PBEsol on r2SCAN+rVV10 geometries predicts that a free-standing Hf0.5Zr0.5O2 slab (parent phase: antipolar orthorhombic Pbca, orientation: (001), cation layers: 6) (hkl for a 10.0 × 5.2 × 5.1 Å cell, Hf/Zr planes alternating, 2 × (O → 2 F) per face per 53 Å²) (remark: not checked against measurements; the bare film is only metastable) has a reaction energy relative to the bare film per O replaced by 2 F, consuming HF and releasing H2O (negative if favorable) of -2.884 eV.